DFT results

## Ti/Au(111) (single adatom)
transition-state theory on r2SCAN+rVV10 results
remark: this method missed its lab check on barriers; the adatom is metastable, as it's lower once it enters or rearranges the surface; the prefactor is assumed, and may be tenfold off
adatom-surface atom exchange rate per path at 25 °C: 5.6e+06 s⁻¹
adatom-surface atom exchange rate per path at 100 °C: 7.8e+07 s⁻¹
adatom-surface atom exchange rate per path at 250 °C: 1.6e+09 s⁻¹
adatom-surface atom exchange rate per path at 400 °C: 8.5e+09 s⁻¹

## Pd/Mo(100) (single adatom)
transition-state theory on PBEsol results
remark: the same calculation in r2SCAN+rVV10 missed its lab check on barriers; probably depends on the cell's size; the prefactor is assumed, and may be tenfold off
adatom-surface atom exchange rate per path at 25 °C: 0.0015 s⁻¹
adatom-surface atom exchange rate per path at 100 °C: 1.8 s⁻¹
adatom-surface atom exchange rate per path at 250 °C: 5400 s⁻¹
adatom-surface atom exchange rate per path at 400 °C: 460000 s⁻¹

## a single Si adatom on Fe(100)
transition-state theory on RPBE results
remark: the same calculation in r2SCAN+rVV10 missed its lab check on barriers; the prefactor is assumed, and may be tenfold off
adatom-surface atom exchange rate per path at 25 °C: 9.8 s⁻¹
adatom-surface atom exchange rate per path at 100 °C: 2300 s⁻¹
adatom-surface atom exchange rate per path at 250 °C: 1.1e+06 s⁻¹
adatom-surface atom exchange rate per path at 400 °C: 3.6e+07 s⁻¹